Simulation summary

a Ge dangling bond (backed by two Ge and one O) near the interface of GeO2 on Ge(001), 0.9 Å into the Ge from interface 1, total charge 0, reaction: Ge-F + H2O → Ge-OH + HF by HSE (remark: one path at one site in one model; more than one step, with one saddle converged; not checked against measurements) -> energy of the activated complex (ref. charge-neutral passivated site alone and free H2O) 0.89 eV
an As dangling bond (backed by two Ga) near the interface of Al2O3 on As-terminated GaAs(001), 0.7 Å into the GaAs from interface 1, the upper As-terminated (001) face of GaAs against Al2O3, total charge 0, reaction: among the atoms of As-H + H2O, a step that breaks As-H and O-H and forms As-As, Al-O and H-H by RPBE (remark: one path at one site in one model; a more direct path may be much lower; not checked against measurements) -> energy of the activated complex (ref. charge-neutral passivated site alone and free H2O) 0.71 eV